According to PBEsol, In2AlGaSn8P4 in P-6m2 has a density of states within about 0.4 eV of the Fermi energy of 0.432 states/eV per atom and an ω_max(Γ) of the simulation cell of 229.6 cm^-1. At the LAK level, Pt10TlInAsP in Pmm2 shows a density of states within about 0.4 eV of the Fermi energy of 0.205 states/eV per atom. At the PBE+D3 level, BaSrHgBi2 in Ima2 shows a density of states within about 0.4 eV of the Fermi energy of 0.263 states/eV per atom and an enthalpy of mixing ΔH_mix from the Ibam end members Ba2HgBi2 and Sr2HgBi2 of 10.04 meV/atom. According to PBE, NbSb2O3 in P4/mmm has a density of states within about 0.4 eV of the Fermi energy of 0.394 states/eV per atom. At the PBE level, HfTi4C2N3 in Cm shows a density of states within about 0.4 eV of the Fermi energy of 0.332 states/eV per atom. According to PBEsol, the point defect Re_Mo in tetragonal MoGe2 (substituted fraction x = 1/9) has a density of states within about 0.4 eV of the Fermi energy of 0.266 states/eV per atom. At the PBEsol level, the point defect Zn_Al (site 2 of 2) in NbAl in Cmmm (5.56% Zn-doped) shows a density of states within about 0.4 eV of the Fermi energy of 0.540 states/eV per atom. According to PBE, the point defect O_N in Re2N in P63/mmc (substituted fraction x = 1/8) has a density of states within about 0.4 eV of the Fermi energy of 0.372 states/eV per atom. According to PBEsol, a neutral Ge vacancy (site 1 of 2) in R8 Ge in R-3 (32-atom cell) has a density of states within about 0.4 eV of the Fermi energy of 0.243 states/eV per atom. At the PBEsol level, FeCoPd in Imm2 shows a density of states within about 0.4 eV of the Fermi energy of 1.092 states/eV per atom, an electron spin polarization in an energy window around EF of -63.11 % and a max. atomic spin moment ms of 2.776 Bohr magnetons. At the r2SCAN level, the point defect V_Nb^{0} in HfNbCN in R3m (supercell of 28 atoms) shows a density of states within about 0.4 eV of the Fermi energy of 0.243 states/eV per atom. At the GFN1-xTB (tight binding) level, TaMo3S5Se3 in Pm shows a density of states within about 0.4 eV of the Fermi energy of 0.286 states/eV per atom, a G_Hill of 25.82 GPa and an aggregate Young's modulus Y (VRH) of 66.73 GPa. According to r2SCAN, TaSTe in F-43m (remark: doubtful) has a density of states within about 0.4 eV of the Fermi energy of 0.646 states/eV per atom. At the PBE level, the point defect Ta_Zr (site 1 of 2) in HfZr2TiN4 in R3m (12.5% Ta-doped) shows a density of states within about 0.4 eV of the Fermi energy of 0.354 states/eV per atom. According to PBEsol, the point defect V_Nb^{0} (site 1 of 4) in TaNb5C6 in P-6 (supercell of 36 atoms) has a density of states within about 0.4 eV of the Fermi energy of 0.400 states/eV per atom. According to SCAN, Ta2NbIr in Fm-3m has a density of states within about 0.4 eV of the Fermi energy of 0.448 states/eV per atom. According to LDA, Pb substituting for Tl in Pt5TlSi in P4/mmm (under +2.25% of biaxial strain in the (001) plane (on the ordered crystal's own axes), 1 in 4) (remark: doubtful) has a density of states within about 0.4 eV of the Fermi energy of 0.402 states/eV per atom. According to PBE, Al substituting for Co (site 2 of 3) in FeCo5 in P-6m2 (20% Al) has a density of states within about 0.4 eV of the Fermi energy of 1.073 states/eV per atom, an electron spin polarization in an energy window around EF of -27.47 %, a total spin moment ms of the cell of 7.444 Bohr magnetons and a max. atomic spin moment ms of 2.331 Bohr magnetons. According to r2SCAN+D3(BJ), BeGeAs2 in R3m has a density of states within about 0.4 eV of the Fermi energy of 0.041 states/eV per atom. According to PBEsol, Sn3Si5 in R3m (with +1.6% equibiaxial strain applied parallel to (0001)) has a density of states within about 0.4 eV of the Fermi energy of 0.068 states/eV per atom. According to PBE, YNbB4 in Pmmm has a density of states within about 0.4 eV of the Fermi energy of 0.147 states/eV per atom. According to PBE, Zr5CN4 in R-3m has a density of states within about 0.4 eV of the Fermi energy of 0.300 states/eV per atom. According to LDA, ZrCuSi2 in P4/nmm (remark: doubtful) has a density of states within about 0.4 eV of the Fermi energy of 0.343 states/eV per atom. At the SCAN level, HfZrCN in P3m1 shows a density of states within about 0.4 eV of the Fermi energy of 0.283 states/eV per atom. At the PBE level, the point defect Pd_Se^{0} in PdTeSe in P3m1 (supercell of 27 atoms) shows a density of states within about 0.4 eV of the Fermi energy of 0.447 states/eV per atom. At the r2SCAN+rVV10 level, HfZr3C4 in Pm-3m shows a density of states within about 0.4 eV of the Fermi energy of 0.132 states/eV per atom. At the LDA level, Si substituting for Ag in hcp Ag in P63/mmc (1 in 36) shows a density of states within about 0.4 eV of the Fermi energy of 0.275 states/eV per atom. According to PBEsol, Mo substituting for Fe (14-fold site) in Fe6Al2C in P4/mmm (1 in 24) has a density of states within about 0.4 eV of the Fermi energy of 0.883 states/eV per atom, an electron spin polarization in an energy window around EF of -31.02 %, a total spin moment ms of the cell of 37.13 Bohr magnetons and a max. atomic spin moment ms of 2.116 Bohr magnetons. According to LDA (VWN), bct Sn(100) surface in I4/mmm (d_slab = 11.9 Å) has a density of states within about 0.4 eV of the Fermi energy of 0.624 states/eV per atom. At the PBE level, CaCu5 in P6/mmm shows a density of states within about 0.4 eV of the Fermi energy of 0.400 states/eV per atom. At the PBE+D3(BJ) level, the point defect Li_i^{0} in ZrTe2 in P-3m1 (supercell of 27 atoms) shows a density of states within about 0.4 eV of the Fermi energy of 0.359 states/eV per atom. According to r2SCAN, P substituting for C in Hf2CN in R-3m (6.25% P) has a density of states within about 0.4 eV of the Fermi energy of 0.197 states/eV per atom.